the gas-phase silylation Pt(CH2CHCH2)2 + Si2H6 → Pt(CH2CHCH2)(SiH3) + SiH3CH2CHCH2; r²SCAN-D4//ωB97X-D3(BJ) (remark: not checked against measurements); 298 K enthalpy of the transition structure for elementary step 2 of 2 on the singlet PES relative to infinitely separated reactants: 5.4 kJ mol⁻¹
gas-phase ligand exchange between RhCl3 and BH3 to form RhHCl2 and BH2Cl; CCSD(T)//ωB97X-D3(BJ) (remark: not checked against measurements; a ground state's spin is unsure; part of the path wasn't followed, so the barrier may be higher; its basis overbinds saddles with such heavy atoms, so the barrier is probably too low); 298 K enthalpy of the transition structure for elementary step 1 of 2 on the singlet PES relative to infinitely separated reactants: -139.1 kJ mol⁻¹
gas-phase silylation Rh(hfac)(CO)2 + SiH4 → Rh(SiH3)(CO)2 + Hhfac, Hhfac: hexafluoroacetylacetone (enol), hfac: hexafluoroacetylacetonate; ωB97M-V//ωB97X-D3(BJ) (remark: not checked against measurements; DFT didn't confirm the whole path; the saddle lies below the separated products; a lower saddle may exist; part of the path wasn't followed, so the barrier may be higher); enthalpy change from the separated reactants to the singlet activated complex at 298 K: 100.7 kJ mol⁻¹
gas-phase ligand exchange MoHCp(CO)3 + AlH3 → MoH2(CO)3 + AlH2Cp; PW6B95-D3(BJ)//ωB97X-D3(BJ) (remark: not checked against measurements); 298 K enthalpy of the transition structure for elementary step 1 of 2 on the singlet PES relative to infinitely separated reactants: 61.1 kJ mol⁻¹
gas-phase ligand exchange between MoF6 and Al(CH3)2Cl to form MoClF5 and Al(CH3)2F; PBE0-D3(BJ)//ωB97X-D3(BJ) (remark: not checked against measurements); 298 K enthalpy of the transition structure for elementary step 1 of 2 on the singlet PES relative to infinitely separated reactants: -6.4 kJ mol⁻¹
gas-phase reaction HCl + Si(NH2)4 → NH3 + SiCl(NH2)3, second reactant: a molecular model of an amino group; surface modeled: silicon nitride; PW6B95-D3(BJ)//ωB97X-D3(BJ) (remark: not checked against measurements); 298 K enthalpy of the transition structure for elementary step 1 of 2 on the singlet PES relative to infinitely separated reactants: -40.0 kJ mol⁻¹
gas-phase oxidative addition of SiH4 to MoI4 to form MoH(SiH3)I4; CCSD(T)//ωB97X-D3(BJ) (remark: the same calculation in ωB97M-V missed its lab check on activation energies; part of the path wasn't followed, so the barrier may be higher; its basis overbinds saddles with such heavy atoms, so the barrier is probably too low); enthalpy change from the separated reactants to the singlet activated complex at 298 K: 136.1 kJ mol⁻¹
gas-phase ligand exchange Ti(N(CH3)2)3Cp + BH3 → TiH(N(CH3)2)2Cp + BH2N(CH3)2; PW6B95-D3(BJ)//ωB97X-D3(BJ) (remark: not checked against measurements); 298 K enthalpy of the transition structure for elementary step 2 of 2 on the singlet PES relative to infinitely separated reactants: -105.2 kJ mol⁻¹
the gas-phase addition MoOCl3 + BH3 → MoH(BH2O)Cl3; PW6B95-D3(BJ)//ωB97X-D3(BJ) (remark: not checked against measurements; part of the path wasn't followed, so the barrier may be higher); transition-state enthalpy at 298 K (relative to the separated reactants, doublet path, step 2 of 2): -24.8 kJ/mol
gas-phase ligand exchange Rh(acac)(cod) + BH3 → RhH(cod) + BH2OC(CH3)(CHC(CH3)(O)), acac: acetylacetonate, cod: 1,5-cyclooctadiene; r²SCAN-D4//ωB97X-D3(BJ) (remark: not checked against measurements; a lower saddle may exist); 298 K enthalpy of the transition structure for elementary step 2 of 2 on the singlet PES relative to infinitely separated reactants: -3.6 kJ mol⁻¹
gas-phase reaction HfCpCl3 + cyclo[OSiH2OSiH2OSiH2OSiH2] → Hf(OSiH2OSiH2OSiH2OSiH2Cl)CpCl2, second reactant: a molecular model of a siloxane ring of four Si; surface modeled: silica; PW6B95-D3(BJ)//ωB97X-D3(BJ) (remark: not checked against measurements; part of the path wasn't followed, so the barrier may be higher); enthalpy change from the separated reactants to the singlet activated complex at 298 K: 47.2 kJ mol⁻¹
gas-phase oxidative addition of Si2H6 to Co(CO)2(NO) to form Co(SiH3)2(CO)2(NO); ωB97M-V//ωB97X-D3(BJ) (remark: this method missed its lab check on activation energies; spin-contaminated); 298 K enthalpy of the transition structure for elementary step 1 of 2 on the singlet PES relative to infinitely separated reactants: -2.6 kJ mol⁻¹